DFT results

Compound  Case  Theory  Remark  Bare-surface work function Φ_0 [eV]
bare Al(111) surface  ordered monolayer of the phosphonic acid C11H23O3P (R-PO(OH)2 → RPO3H* + ½ H2, R = undec-10-enyl), 3.63 molecules per nm², 1 per cell  rev-vdW-DF2  not checked against measurements  4.30
bare Ir(111) surface  ordered monolayer of the phosphonic acid C2H7O3P (R-PO(OH)2 → RPO3H* + ½ H2, R = ethyl), 3.93 molecules per nm², 1 per cell  r2SCAN+rVV10 on rev-vdW-DF2 geometries  not checked against measurements  5.64